DFT results

Within r2SCAN+rVV10//rev-vdW-DF2, the reaction 3/2 [RhCl(CO)2]2(g) + 8 SiH2I2(g) → Rh3Si4(s) + 4 SiI4(g) + 6 CO(g) + 13/2 H2(g) + 3 HCl(g) (remark: this method missed its lab check, putting depositions too far uphill) is found to have an electronic reaction energy of -0.24 eV, a reaction free energy with each gas at 1 bar (200 °C) of -6.02 eV, a reaction free energy with each gas at 1 bar (300 °C) of -7.10 eV and a reaction free energy with each gas at 1 bar (400 °C) of -8.18 eV.
Within r2SCAN+rVV10//rev-vdW-DF2, the reaction ZrCpCl3(g) + 2 SiH3N(CH3)2(g) → ZrSi2(s) + CpH(g) + 2 CH3NCH2(g) + 2 H2(g) + 3 HCl(g) (remark: this method missed its lab check, putting depositions too far uphill) is found to have an electronic reaction energy of 6.85 eV, a reaction free energy with each gas at 1 bar (200 °C) of 3.44 eV, a reaction free energy with each gas at 1 bar (300 °C) of 2.82 eV and a reaction free energy with each gas at 1 bar (400 °C) of 2.20 eV.
the reaction W(CH3)6(g) + 3 HCHO(g) → W(s) + 3 CO(g) + 6 CH4(g) was studied in r2SCAN+rVV10//rev-vdW-DF2 (remark: this method missed its lab check, putting depositions too far uphill), where its electronic reaction energy equals -6.12 eV, its reaction free energy with each gas at 1 bar (200 °C) equals -9.26 eV, its reaction free energy with each gas at 1 bar (300 °C) equals -9.89 eV and its reaction free energy with each gas at 1 bar (400 °C) equals -10.51 eV.
the reaction Ta(N(CH3)2)5(g) + (CH3)2NNH2(g) → TaN(s) + 4 HN(CH3)2(g) + 2 CH3NCH2(g) was studied in rev-vdW-DF2 (remark: this method missed its lab check, putting depositions too far uphill), where its electronic reaction energy equals 0.08 eV, its reaction free energy with each gas at 1 bar (200 °C) equals -3.28 eV, its reaction free energy with each gas at 1 bar (300 °C) equals -3.92 eV and its reaction free energy with each gas at 1 bar (400 °C) equals -4.57 eV.